Calculated properties

| Formula | Case | Theory | Remark | Core-level Zr 3d5/2 binding-energy shift (relative to the substrate's own line) [eV] | Initial-state part of the Zr 3d5/2 shift (relative to the substrate's own line) [eV] | Final-state (screening) part of the Zr 3d5/2 shift (relative to the substrate's own line) [eV] |
|---|---|---|---|---|---|---|
| hydroxylated monoclinic ZrO2(-111), with 4.5 bridging OH per nm² | surface Zr atom (bonded to 6 O, and to N of the adsorbate; 1.5 Å below the adsorbate-free surface's top heavy atom; one of 2 alike) beside the adsorbed product of the step O-Zr(C5H5)(NMe2)2* + O3 → O-Zr(NMe2)2(C5H5O3)* (earlier: ZrCp(NMe2)3 binds at O-H and loses NMe2 as HNMe2), coverage 0.75 per nm² | r²SCAN ΔSCF on r²SCAN+rVV10 geometries | its lab check passed, but had no case like this; the product may have lower forms; less sure for a transition metal in a compound | -0.10 | -0.08 | -0.02 |